PtCu [P4/mmm] by HSE -> volume per atom 13.6 Å³/atom
Cd2Ge2AsP3 [C2], -1% uniaxial strain along [100] by r2SCAN+rVV10 -> volume per atom 22.8 Å³/atom
ThSi2-type YSi2, +0.5% biaxial strain in the (001) plane by r2SCAN-L -> DOS within ~0.2 eV of E_F 0.424 states/eV per atom, strain energy per atom 0.220 meV atom⁻¹, average in-plane stress (σ_xx + σ_yy)/2 (tensile > 0) 0.457 GPa
Ir2GeSb [Pmc21] by GGA-PBEsol -> bulk modulus 177 GPa
Sn3PbCl4I4 [P1] by rVV10 (remark: doubtful: it relaxed to a cell whose proportions differ from the given one's by over 8%) -> volume per atom 35.4 Å³/atom
LuRhPt [Imma] by r2SCAN+SOC -> DOS within ~0.2 eV of E_F 0.827 states/eV per atom
ordered Ga0.6Al0.4Sb [C2] by optB86b-vdW (remark: doubtful: it includes the strain energy of another functional's geometry) -> ΔE_f -0.13 eV atom⁻¹
Cu, +3.6% shear strain between [001] and [110] by HSE -> computed bandgap energy 0.00 eV [lab value: unstrained Cu (Fm-3m): band gap 0 eV (a metal, no gap)]
KLiZnSe2 [I-4m2] by r2SCAN0 -> computed min. direct gap 3.912 eV
IBrCl2 [P-1], at 2 GPa by HSE06+D3 -> a 5.307 Å, cell parameter along the b axis 5.622 Å, unit cell dimension c 8.346 Å, crystallographic density D_x 3.969 g/cm3, nearest-neighbor distance averaged over all atoms 2.460 Å, d_min(Br–first shell) 2.476 Å
AgAu2TeSe3I [Cm] by r²SCAN -> ΔE_f -0.05 eV atom⁻¹
MgSc2ZrO [P4/mmm] by DFT-LDA -> volume per atom 17.0 Å³/atom
Ti3Nb3Ir2 [R32] by WC (remark: doubtful: it includes the strain energy of another functional's geometry) -> ΔE_f -0.54 eV atom⁻¹
PbHg4Se4Te [I-4m2], on the lattice of CdHg4Se4Te by r²SCAN -> lowest zone-centre optic mode frequency (negative when imaginary) -30.40 cm-1
TeS [P1], -3% biaxial strain in the (001) plane by DFT-LDA -> computed bandgap energy 0.35 eV
MoP2 [C2/m], at 6 GPa by r²SCAN -> lowest zone-centre optic mode frequency (negative when imaginary) 191.7 cm-1